Simulation summary

[r2SCAN+SOC] CaTiF6 in Fm-3m, holes (remark: The holes are so heavy that they may hop rather than move in bands, which the calculation assumes): 900 K Seebeck coefficient when doped to 1e+18 carriers per cubic centimeter = 907 μV K⁻¹, 900 K Seebeck coefficient when doped to 1e+19 carriers per cubic centimeter = 709 μV K⁻¹, 900 K Seebeck coefficient when doped to 1e+20 carriers per cubic centimeter = 510 μV K⁻¹, 900 K Seebeck coefficient when doped to 1e+21 carriers per cubic centimeter = 311 μV K⁻¹
[HSE06+SOC] hexagonal Nb4AlC3 in P6_3/mmc, electrons: 900 K Seebeck coefficient when doped to 1e+18 carriers per cubic centimeter = -37 μV K⁻¹, 900 K Seebeck coefficient when doped to 1e+19 carriers per cubic centimeter = -37 μV K⁻¹, 900 K Seebeck coefficient when doped to 1e+20 carriers per cubic centimeter = -37 μV K⁻¹, 900 K Seebeck coefficient when doped to 1e+21 carriers per cubic centimeter = -37 μV K⁻¹